DFT results

We ran rev-vdW-DF2 on the band of the symmetric C-H stretch of CH3 bonded to C (2 modes per cell) at the reacting site after the step O-H* + SiMe3(NEt2) → O-SiMe2(NEt2)* + CH4 on amorphous SiO₂ with a surface OH density of 4.1 nm⁻² (lateral cell size 1.5 nm²) (remark: not checked against measurements; one small patch, and a learned potential made the glass; the product may have lower forms) and found that its infrared intensity (per cell, field normal to the surface) is 8.7 km/mol.
We ran DFT-PBEsol on the band of the Si-H stretch of SiH bonded to Ge and two Si (one mode per cell) beside the reacting site before the step SiH2Cl2(g) → SiHCl2* + H* (at two bonded surface atoms (bare Ge and bare Ge)) on otherwise H-covered Si(110) (1.3 nm² cell) (remark: not checked against measurements; rough, from few k-points) and found that its infrared intensity (per cell, summed over both in-plane directions) is 75 km/mol.
We ran DFT-PBEsol on the band of the antisymmetric Si-N stretch of NH bonded to two Si (2 modes per cell) at the reacting site before the step N-H* + MoF6 → N-MoF5* + HF on β-phase Si₃N₄ (0001) surface with areal densities of 6.0 NH₂/nm² and 6.0 NH/nm² (lateral cell size 1.5 nm²) (remark: not checked against measurements; other bonds also changed, which the equation doesn't show; less sure, as it couples to atoms that were held) and found that its infrared intensity (per cell, field normal to the surface) is 6.0 km/mol.